Computed values

Crystal & Symmetry & System & Theory & Remark & Result \\
\hline
zincblende gallium(III) phosphide & F$\bar{4}$3m & interstitial chlorine diffusion, -1 charge state & HSE & - & energy barrier for three-dimensional migration 0.69 eV \\
RbDyS$_{2}$ & R$\bar{3}$m & dysprosium vacancy (V$_\text{Dy}$) & r²SCAN+rVV10 with HSE06 band edges & further charges may be stable & 300 K emission peak width (FWHM) for capture of a CBM electron by the -2 charge state 0.41 eV \\
LaPd$_{5}$Si$_{2}$ (011) & Immm & top layer a half-occupied layer of La, then Pd & r²SCAN & - & γ$_{surf}$ 1.67 J m⁻² \\
Hf(SeO$_{4}$)$_{2}$ & P$\bar{3}$m1 & - & r²SCAN+rVV10 & - & exfoliation energy 32.8 meV/Å²; exfoliation energy 78 meV per atom; monolayer ionization energy 9.58 eV; monolayer electron affinity 4.89 eV \\
La3ZnAlS7 & P63 & magnesium at the aluminum position (Mg_{Al}) & r²SCAN with HSE06 band edges & - & ZPL energy for electron capture by the 0 charge state 2.82 eV; relaxation energy for electron capture in charge state 0 0.54 eV; mean phonon energy E$_{ph}$ for capture of an electron by the 0 charge state 29 meV; lower-bound estimate of the Huang–Rhys parameter S for electron trapping in charge state 0 18.6; classical barrier for nonradiative electron capture in the 0 charge state 2.40 eV; luminescence peak if a centre of charge 0 captures an electron radiatively 2.28 eV \\
rocksalt strontium sulphide & Fm$\bar{3}$m & chlorine incorporated on the sulfur sublattice (Cl$_\text{S}$), growth conditions giving the lowest defect formation energy & r²SCAN+rVV10 with HSE06 band edges & - & ΔE$_{f}$(q = +1) with the Fermi energy at the VBM -3.18 eV; ΔE$_{f}$(q = 0) with the Fermi energy at the VBM 0.22 eV \\
SrPtAuAl$_{5}$ (011) & Imm2 & top layer a half-occupied layer of Sr, then Al and Au & r²SCAN & - & work function φ 2.96 eV \\
NiVO$_{4}$ & C2/m & - & r²SCAN+U & - & volume per atom 11.1 A^3/atom \\
SrCu$_{3}$O$_{4}$ (100) & P4/mmm & top layer a half-occupied layer of SrCu, then 2 O & r²SCAN & - & γ$_{surf}$ 1.18 J m⁻² \\
ZrV$_{2}$Ga$_{4}$ & I4/mmm & neutral vanadium vacancy (Vac$_\text{V}$), V-rich regime & r²SCAN & - & unrelaxed defect formation energy 2.28 eV; net magnetic moment change Δμ 2.2 Bohr magnetons \\
Mo$_{0.25}$Ge$_{0.75}$O$_{2}$ & P4$_{2}$/mnm & random solid solution & r²SCAN+U & - & mean magnitude of m$_{s}$(Mo) inside atomic spheres 1.11 Bohr magnetons \\
MgCd2ZnSe4 & I-4 & (102) surface, ending in Se over MgCd2ZnSe3, from the bulk band edges & HSE & - & electron affinity 4.23 eV \\
In$_{2}$Sn$_{3}$S$_{7}$ (100) & P2$_{1}$/m & top layer S, then SnS, from the bulk band edges & r²SCAN & - & electron affinity 4.95 eV \\
CoGeS & P21/c & (010) surface, ending in GeS over Co & r²SCAN & - & work function φ 4.76 eV \\
ordered Hg$_{0.5}$Cd$_{0.5}$S & Pmn2$_{1}$ & mercury vacancy (V$_\text{Hg}$) & r²SCAN+rVV10 with HSE06 band edges & further charges may be stable & trap level E$_{t}$ − E$_{v}$ (+2/+4) 0.09 eV; trap depth E$_{c}$ − E$_{t}$ (+2/+4) 1.15 eV; trap level E$_{t}$ − E$_{v}$ (0/+2) 0.52 eV; trap depth E$_{c}$ − E$_{t}$ (0/+2) 0.72 eV; trap level E$_{t}$ − E$_{v}$ (−2/0) 0.69 eV; trap depth E$_{c}$ − E$_{t}$ (−2/0) 0.55 eV \\
AgScSe2 & P-3m1 & Ni on Sc's site & r²SCAN with HSE06 band edges & - & emission linewidth at room temperature for hole capture by the -3 charge state 0.30 eV \\